DFT results

Within MACE-MPA-0 (machine-learned potential), GaPOSe2S [P1] is found to have a shear modulus (Hill average) of 13.74 GPa, a Young's modulus (Hill average) of 34.15 GPa, a highest zone-centre vibration of the computed cell of 906.4 cm⁻¹, an energy of mixing from GaPOS3 and GaPOSe3 in the P1 structure of 3.549 meV/atom, a Poisson's ratio (Hill average) of 0.243 and a longitudinal speed of sound in a polycrystal of 3.407 km/s.